[r2SCAN+rVV10] KAuF₄ (P4/mmm, no. 123): computed E_gap = 0.00 eV